First-principles data

[DFT (r2SCAN)] cubic Ca3Rh4Ge13 (space group Pm-3n, No. 223): heat of formation = -0.43 eV atom⁻¹
[r²SCAN+rVV10] tetragonal Ga4GeSb2Te(2 1 1) surface (space group I-42m, No. 121): surface formation energy = 0.77 J m⁻²
[hybrid DFT (HSE06)] monoclinic Se8S (space group C2, No. 5): computed band gap = 1.72 eV
[an optimally tuned hybrid (PBE-based)] triclinic Ca2(Se2O5)(SeO3) (space group P-1, No. 2): tuned short-range exact-exchange admixture = 27.2 %, spread of the WF selected for tuning = 1.72 Å²
[DFT (r2SCAN)] zinc-blende TlP: density ρ = 7.07 g cm⁻³, crystal binding energy relative to isolated atoms = 2.59 eV atom⁻¹, total DOS at the Fermi energy = 0.006 per eV per atom
[DFT (r2SCAN)] CoSi4 (space group R-3m): volume per atom = 15.0 Å³/atom
[r²SCAN+U+rVV10] TlVO3 (space group Pbcm), (010) surface: surface formation energy = 0.39 J m⁻²
[DFT (r2SCAN)] monoclinic Al2Si2O7 (space group P2_1/c, No. 14): bulk modulus K = 150 GPa
[the study of a defect (r²SCAN, against HSE06's band edges)] rhombohedral Ba2AlNbO6 (space group R-3m, No. 166), F at an interstitial site: defect formation energy E_f (E_F at midgap, most favorable chemical potentials) = 3.45 eV, formation energy of interstitial F at mid-gap, referenced to elemental F = -0.47 eV
[r²SCAN+rVV10] monoclinic Cs2InGaTeS3 (space group C2/c, No. 15): modulus of rigidity (G) = 9 GPa, Young's modulus (Y) = 25 GPa
[DFT (r2SCAN)] tetragonal Ti2Ga5Ge (space group P4_2/nnm, No. 134): net magnetization = 0.00 μB/atom
[r²SCAN+rVV10] monoclinic Bi6CuZr6S19Cl5 (space group P2_1/m, No. 11): modulus of rigidity (G) = 17 GPa, Young's modulus (Y) = 44 GPa